First-principles data

V_O complex with 2 N replacing 2 neighboring O, near the a-HfO₂/a-In₂O₃ interface, in the amorphous HfO₂, 5.4 Å away from interface 1 by HISS (remark: one site in one model; shallow levels aren't counted; the defect moves or rebonds away from this site; includes a wider rearrangement of the stack) => stable charge state q for any E_F in the a-In₂O₃ gap 4 e